With scalar-relativistic CCSD(T), we obtain for an isolated neutral Si–Br atom pair (lowest electronic state found, head-on collision, by centre-of-mass energy) (remark: not checked against measurements) an apsis of the collision at 1 eV of 1.692 Å, an apsis of the collision at 3 eV of 1.627 Å, an apsis of the collision at 10 eV of 1.480 Å, an apsis of the collision at 30 eV of 1.273 Å, an apsis of the collision at 100 eV of 0.982 Å and an apsis of the collision at 300 eV of 0.723 Å.

Calculations on an isolated neutral He–Hf atom pair (lowest electronic state found, head-on collision, by centre-of-mass energy) with scalar-relativistic Hartree-Fock (remark: not checked against measurements; lacks spin-orbit coupling, which matters here) yield an apsis of the collision at 1 eV of 1.892 Å, an apsis of the collision at 3 eV of 1.504 Å, an apsis of the collision at 10 eV of 1.204 Å, an apsis of the collision at 30 eV of 0.938 Å and an apsis of the collision at 100 eV of 0.665 Å.

Calculations on an isolated pair of neutral Be and Lu atoms (lowest electronic state found, head-on collision, by centre-of-mass energy) with scalar-relativistic r²SCAN (remark: not checked against measurements) yield an apsis of the collision at 1 eV of 1.897 Å, an apsis of the collision at 3 eV of 1.688 Å, an apsis of the collision at 10 eV of 1.332 Å, an apsis of the collision at 30 eV of 1.056 Å, an apsis of the collision at 100 eV of 0.792 Å and an apsis of the collision at 300 eV of 0.572 Å.

Calculations on an isolated neutral Ti–In atom pair (lowest electronic state found, head-on collision, by centre-of-mass energy) with scalar-relativistic MP2 (remark: not checked against measurements) yield an apsis of the collision at 1000 eV of 0.605 Å and an apsis of the collision at 3000 eV of 0.418 Å.

Calculations on an isolated pair of neutral Si and Cu atoms (lowest electronic state found, head-on collision, by centre-of-mass energy) with scalar-relativistic Hartree-Fock (remark: not checked against measurements) yield an apsis of the collision at 1 eV of 1.808 Å, an apsis of the collision at 3 eV of 1.641 Å, an apsis of the collision at 10 eV of 1.387 Å, an apsis of the collision at 30 eV of 1.132 Å, an apsis of the collision at 100 eV of 0.882 Å and an apsis of the collision at 300 eV of 0.681 Å.

With scalar-relativistic Hartree-Fock, we obtain for an isolated pair of neutral Zn and Se atoms (lowest electronic state found, head-on collision, by centre-of-mass energy) (remark: not checked against measurements) an apsis of the collision at 1000 eV of 0.582 Å and an apsis of the collision at 3000 eV of 0.4045 Å.

Calculations on an isolated pair of neutral Co and Sr atoms (lowest electronic state found, head-on collision, by centre-of-mass energy) with scalar-relativistic ωB97M-V (remark: not checked against measurements) yield an apsis of the collision at 1 eV of 2.095 Å, an apsis of the collision at 3 eV of 1.765 Å, an apsis of the collision at 10 eV of 1.475 Å, an apsis of the collision at 30 eV of 1.252 Å, an apsis of the collision at 100 eV of 1.006 Å and an apsis of the collision at 300 eV of 0.800 Å.

Calculations on an isolated neutral C–Lu atom pair (lowest electronic state found, head-on collision, by centre-of-mass energy) with scalar-relativistic LDA (remark: not checked against measurements) yield an apsis of the collision at 1000 eV of 0.4327 Å and an apsis of the collision at 3000 eV of 0.2874 Å.

Calculations on an isolated neutral P–Kr atom pair (lowest electronic state found, head-on collision, by centre-of-mass energy) with scalar-relativistic CCSD(T) (remark: not checked against measurements) yield an apsis of the collision at 1 eV of 2.597 Å, an apsis of the collision at 3 eV of 2.056 Å, an apsis of the collision at 10 eV of 1.635 Å, an apsis of the collision at 30 eV of 1.345 Å, an apsis of the collision at 100 eV of 1.037 Å and an apsis of the collision at 300 eV of 0.752 Å.

Calculations on an isolated neutral Cl–I atom pair (lowest electronic state found, head-on collision, by centre-of-mass energy) with scalar-relativistic LDA (remark: not checked against measurements) yield an apsis of the collision at 1000 eV of 0.590 Å and an apsis of the collision at 3000 eV of 0.3972 Å.

Calculations on an isolated neutral P–Te atom pair (lowest electronic state found, head-on collision, by centre-of-mass energy) with scalar-relativistic ωB97M-V (remark: not checked against measurements) yield an apsis of the collision at 1000 eV of 0.570 Å and an apsis of the collision at 3000 eV of 0.3829 Å.

With scalar-relativistic r²SCAN, we obtain for an isolated neutral C–As atom pair (lowest electronic state found, head-on collision, by centre-of-mass energy) (remark: not checked against measurements) an apsis of the collision at 1 eV of 1.303 Å, an apsis of the collision at 3 eV of 1.260 Å, an apsis of the collision at 10 eV of 1.159 Å, an apsis of the collision at 30 eV of 1.002 Å, an apsis of the collision at 100 eV of 0.769 Å and an apsis of the collision at 300 eV of 0.556 Å.

With scalar-relativistic r²SCAN, we obtain for an isolated pair of neutral O and Nb atoms (lowest electronic state found, head-on collision, by centre-of-mass energy) (remark: not checked against measurements) an apsis of the collision at 1000 eV of 0.4348 Å and an apsis of the collision at 3000 eV of 0.2836 Å.

Calculations on an isolated neutral O–Hf atom pair (lowest electronic state found, head-on collision, by centre-of-mass energy) with scalar-relativistic Hartree-Fock (remark: not checked against measurements; lacks spin-orbit coupling, which matters here) yield an apsis of the collision at 1 eV of 1.370 Å, an apsis of the collision at 3 eV of 1.329 Å, an apsis of the collision at 10 eV of 1.228 Å, an apsis of the collision at 30 eV of 1.075 Å and an apsis of the collision at 100 eV of 0.865 Å.

Calculations on an isolated neutral Sc–As atom pair (lowest electronic state found, head-on collision, by centre-of-mass energy) with scalar-relativistic r²SCAN (remark: not checked against measurements) yield an apsis of the collision at 1000 eV of 0.533 Å and an apsis of the collision at 3000 eV of 0.368 Å.

With scalar-relativistic CCSD(T), we obtain for an isolated neutral Ga–Re atom pair (lowest electronic state found, head-on collision, by centre-of-mass energy) (remark: not checked against measurements; lacks spin-orbit coupling, which matters here; less sure, as one determinant describes the pair poorly) an apsis of the collision at 30 eV of 1.400 Å.